Simulation summary

* an extra Ti atom in amorphous Al3O3N, charge +3, mean over cells' lowest sites: r2SCAN (remark: a learned potential made the glass) Bader charge of Ti 1.90 e, net spin moment 1 μB
* the reaction HCN* → CH* + N* on Al/Cu-terminated η2-CuAl(001) (axes b < c < a): optB88-vdW//rev-vdW-DF2 (remark: the same calculation in rev-vdW-DF2 missed its lab check; the barrier may be too low, as DFT didn't follow the whole path) activation barrier from the adsorbed reactant 1.75 eV, energy of the transition state relative to the gas-phase reactant 0.25 eV
* GaN, vacancy-Sc pair (V_N–Sc_Ga), charge +2, spin 1/2, about Cs symmetry, nucleus: Ga with 4 N at 1.93 to 2.04 Å, 5.13 Å from the atom with the most spin: PBEsol on HSE06 geometries quadrupole coupling eQVzz/h of ⁶⁹Ga 23.7 MHz, net spin on the atom (in its Voronoi cell) 0.004 electrons
* gas-phase oxidative addition RhCp(CO) + HF → RhHCpF(CO): ωB97X-D3(BJ) F-H distance (broken bond, in the product) 2.39 Å, F-H Mayer bond order (broken bond, in the product) 0.00, Rh-F distance (new bond in the product) 1.97 Å, Rh-F Mayer bond order (new bond in the product) 0.67, Rh-H distance (new bond in the product) 1.53 Å, Rh-H Mayer bond order (new bond in the product) 0.87
* CoSi2, [11-2]-oriented open step edge on the (111) face, fluorite (C1) lattice, unreconstructed, monolayer-high step: PBEsol (remark: not checked against measurements; not resolved from the numerical error) step-step repulsion coefficient A (in an energy per length of A/w² for terraces of width w) 411 meV Å
* β-Si3N4(0001) with 6.0 OH and 6.0 NH per nm², surface O atom (bonded to Si, and to Mo of the adsorbate; accepting an H bond from N; level with the adsorbate-free surface's top heavy atom) beside intact adsorbed MoF6, coverage 0.67 per nm²: HSE06 ΔSCF on r2SCAN+rVV10 geometries (remark: its lab check passed, but had no case like this; the surface is metastable, as it has a lower form; a bond of the surface opens) core-level O 1s binding energy (from the vacuum level of the adsorbate-free surface, calibrated to one measured line) 537.22 eV
* regular Si-Si bond with added H and F near the interface of SiO2 on Si(001) (model 3), at a depth of 1.6 Å in the Si from interface 1: HISS (remark: one site in one model; its depth differs with its charge; not checked against measurements) passivation reaction energy (negative if exothermic) exchanging atoms with H2 molecules and F2 molecules (Fermi level at mid-gap of Si) -3.98 eV, passivation reaction energy (negative if exothermic) from HF (Fermi level at mid-gap of Si) -0.94 eV
* MoP [P-6m2], interstitial Li: optB86b-vdW on r2SCAN geometries (remark: not checked against measurements) solution energy (against bulk Li) 1.81 eV
* AlH(CH3)2* → AlH(CH3)* + CH3* on Al-terminated Al3Ta(110) with 8.6 CH3O nm⁻² preadsorbed, 1.4 nm² of surface per periodic cell: harmonic transition-state theory on optB88-vdW//rev-vdW-DF2 (remark: the same calculation in rev-vdW-DF2 missed its lab check on clean surfaces' barriers; the surface itself rearranges; the layer rearranges into a higher form than its reference, and a lower one may exist; an adsorbed state may be short-lived; the layer has a lower arrangement that the search missed; only an estimate, as no saddle converged) log10 of the forward rate constant in s⁻¹ (200 °C) -2.6, log10 of the forward rate constant in s⁻¹ (300 °C) -0.1, log10 of the forward rate constant in s⁻¹ (400 °C) 1.6
* gas-phase protolysis Hf(N(CH3)2)3Cp + CH3OH → Hf(N(CH3)2)2(CH3O)Cp + HN(CH3)2: PBE0-D3(BJ)//ωB97X-D3(BJ) (remark: the same calculation in ωB97M-V missed its lab check on activation energies; a lower saddle may exist) activation enthalpy at 298 K (from separated reactants, singlet path) -21.9 kJ/mol
* anatase TiO2 with 1 In for Ti and 1 Cl for O in 16 formula units, lowest arrangement found, stress-free: PBEsol (remark: the same calculation in r2SCAN+rVV10 missed its lab check; the rutile cell can't hold a distortion that may lower it; these methods wrongly put other TiO2 phases below rutile) energy relative to the rutile phase -14.2 meV per formula unit
* Al2O3 [No. 167], (10-11) cleavage, rhombohedral, corundum-structured: r2SCAN (remark: this method missed its lab check; leaves out plastic flow and lattice trapping) Griffith mode-I fracture toughness (lowest over the crack front's directions) 1.43 MPa m^0.5, Griffith mode-I fracture toughness (highest over the crack front's directions) 1.44 MPa m^0.5
* monoclinic ZrO2 [No. 14], Y-Cl pair (Y_Zr–Cl_O), charge -1, spin 1/2, on the O site with 3 Zr at a mean 2.09 Å, about C1 symmetry, nucleus: Cl with 2 Zr at 2.44 to 2.46 Å, 3 O at 2.62 to 2.75 Å and 1 Y at 2.67 Å, part of the defect, 2.46 Å from the atom with the most spin: r2SCAN on HSE06 geometries (remark: the isotropic part lacks core polarization; in a test radical the isotropic part was over 25% off the all-electron value) isotropic ³⁵Cl hyperfine coupling a -1.54 MHz, axial ³⁵Cl hyperfine coupling b (A∥ = a + 2b) -0.24 MHz
* gaseous WCl5(py), name: pentachloro(pyridine)tungsten: binary-encounter-Bethe (BEB) theory on G0W0 levels//ωB97X-D3(BJ) (remark: not checked against measurements) peak total electron-impact ionization cross section 36.0 Å², electron energy at the peak of the ionization cross section 70 eV
* a-GaZnO (Ga:Zn = 1:2), Ga atom (neighbours O at 1.79, 1.80, 1.85 and 1.87 Å; nearest metal Zn at 3.21 Å; 2.52 Å from the defect) at interstitial H (charge +1; as a hydroxyl; nearest metals Zn at 2.5 Å, Ga at 2.5 Å, Zn at 2.6 Å, Zn at 2.9 Å and Zn at 3.1 Å): r2SCAN ΔSCF (remark: not checked against measurements; a learned potential made the glass; without the cell's charged background, about 0.2 eV higher per unit of positive charge) core-level Ga 2p binding-energy shift (relative to its element's mean in the defect-free film) 0.10 eV
* HfC [No. 225], pure shear stress on the (111) plane in the [11-2] direction: r2SCAN strain normal to the plane (at 1.4% shear strain) 0.0 %, strain normal to the plane (at 3.5% shear strain) 0.1 %, strain normal to the plane (at 7% shear strain) 0.4 %, strain normal to the plane (at 10.5% shear strain) 0.9 %, strain normal to the plane (at 14% shear strain) 1.5 %, strain normal to the plane (at 17.5% shear strain) 2.3 %
* gaseous GaCl3(NMe3), name: trichloro(trimethylamine)gallium: binary-encounter-Bethe (BEB) theory on G0W0 levels//ωB97X-D3(BJ) (remark: not checked against measurements) total electron-impact ionization cross section at 12 eV 0.459 Å², total electron-impact ionization cross section at 15 eV 3.07 Å², total electron-impact ionization cross section at 20 eV 8.45 Å², total electron-impact ionization cross section at 30 eV 16.0 Å², total electron-impact ionization cross section at 50 eV 22.2 Å², total electron-impact ionization cross section at 70 eV 23.5 Å²
* entrance-channel complex of the gas-phase Ti(NH2)2F2 + NH3 → Ti(NH2)3F + HF protolysis, total electron spin 0: ωB97X-D3(BJ) entropy at 298 K and 1 bar relative to the separated reactants -151.3 J/(mol K), total Hirshfeld charge on the first reactant's atoms -0.29 e
* AlH(CH3)2 coadsorbed with a pre-existing acetylacetonate adlayer (2.4 acac per nm²) on an Al/Ni-terminated NiAl(110) slab, 1.64 nm² cell, acac: acetylacetonate: optB88-vdW//rev-vdW-DF2 (remark: the same calculation in rev-vdW-DF2 missed its lab check on clean surfaces; an adsorbed state may be short-lived) adsorption energy (negative if bound) -1.64 eV
* diamond cubic Si [Fd-3m], Sb on Si's site next to interstitial Cl, in its lowest form at each charge: r2SCAN lowest principal value of the elastic dipole (positive if it expands the crystal) (charge 0) 11.5 eV, middle principal value of the elastic dipole (positive if it expands the crystal) (charge 0) 12.7 eV, highest principal value of the elastic dipole (positive if it expands the crystal) (charge 0) 29.4 eV
* β-Ga2O3, Ca-Al pair (Ca_Ga–Al_Ga), charge +1, spin 1, on the Ga site with 6 O at a mean 2.00 Å and the Ga site with 6 O at a mean 2.00 Å, about C1 symmetry, nucleus: Ca with 6 O at 2.12 to 2.31 Å, part of the defect, 2.31 Å from the atom with the most spin: r2SCAN on HSE06 geometries (remark: the isotropic part lacks core polarization) isotropic ⁴³Ca hyperfine coupling a 2.90 MHz, axial ⁴³Ca hyperfine coupling b (A∥ = a + 2b) -0.19 MHz
* amorphous indium gallium zinc oxide with an atomic ratio of In:Ga:Zn = 4:1:1, O atom (bonded to 2 In and 1 Ga; 3.28 Å from the defect) at interstitial H (charge -1; as a hydroxyl; nearest metals Zn at 2.4 Å, In at 2.6 Å, In at 2.7 Å, In at 3.0 Å and In at 3.3 Å): HSE06 on r2SCAN geometries (remark: such values missed their lab check; a learned potential made the glass; metals trap two of the electrons, and in HSE06 such forms are almost never as stable as charge +1; includes a lasting rearrangement of the glass) quadrupole coupling C_Q of ¹⁷O 5.15 MHz
* V2AlC [No. 194], one B atom captured by the Al monovacancy, 6 V and 6 Al around the boron atom: r2SCAN+rVV10 on rescaled r2SCAN geometries (remark: not checked against measurements) binding energy of interstitial B to the vacancy (positive if they attract, without zero-point energy) 2.73 eV, binding energy of interstitial B to the vacancy (positive if they attract, with zero-point energy from r2SCAN) 2.79 eV
* a-InGaO (In:Ga = 1:5), O atom (bonded to 3 Ga; 2.57 Å from the defect) at an O vacancy holding one H (charge -1; as H on metal; the missing O was bonded to 3 Ga; nearest metals Ga at 1.7 Å, Ga at 1.8 Å, Ga at 2.2 Å, In at 3.2 Å and Ga at 3.4 Å): LAK on r2SCAN geometries (remark: such values missed their lab check; a learned potential made the glass; metals trap two of the electrons, and in HSE06 such forms are almost never as stable as charge +1) quadrupole coupling C_Q of ¹⁷O 6.19 MHz